First-principles data

Formula & Symmetry & Case & Theory & Remark & Result & measured \\
\hline
FeSe2 & P21/c & - & r2SCAN+rVV10 & - & shear modulus G 108 GPa; modulus of elasticity in tension 254 GPa & - \\
NbOsIrZn & F-43m & - & r²SCAN & - & mass per unit volume 15.12 g/cm3; energy relative to competing phases 0 meV/atom; cohesive energy of the solid 6.16 eV atom⁻¹; N(EF) 0.04 per eV per atom & - \\
triclinic Zr9Hf3O23 & P1 & - & r²SCAN & - & bulk modulus B 167 GPa & - \\
trigonal Al5Ga4Sb9 & P3m1 & - & r2SCAN+rVV10 & - & energy relative to competing phases 2 meV/atom; cohesive energy of the solid 3.33 eV atom⁻¹ & - \\
orthorhombic ScYOSe2 & Pnma & - & r²SCAN & - & bulk modulus B 78 GPa & - \\
tetragonal InMg2LiTe4 & I-4 & (110) face & r2SCAN+rVV10 & - & surface energy per unit area 0.57 J m⁻² & - \\
trigonal ZrMgN2 & P3m1 & - & r²SCAN & - & formation energy -1.52 eV atom⁻¹ & - \\
kusachiite (CuBi2O4) & - & - & r2SCAN+U & - & calculated energy gap 1.81 eV & band gap = 1.7 eV \\
orthorhombic Ba3AgP8F48 & F222 & - & r²SCAN & the magnetic order is undecided & max. atomic moment 0.59 μ_B; Js 0.01 T; energy gain of the FM state over the most stable alternative spin configuration 0.0 meV per magnetic atom & - \\
monoclinic NiCdGe2O6 & C2/c & - & r²SCAN & - & formation energy -1.61 eV atom⁻¹ & - \\
cubic Pd2Rb & Fd-3m & - & GGA-PBEsol & - & formation energy 0.13 eV atom⁻¹ & - \\
trigonal Zn4Sb2O9 & P-3c1 & (0001) face & the study of adsorption in HSE06 (starting from r2SCAN's structures) & - & HSE06 adsorption energy of H 0.67 eV & - \\